DFT results

zinc-blende beryllium selenide (F-43m); r2SCAN; bulk modulus B0 80 GPa; vs experiment: bulk modulus = 92 GPa (zincblende)
InGa3AlAs3Sb2 (Cm); MACE-MPA-0+D3(BJ) (machine-learned potential); bulk modulus B0 59 GPa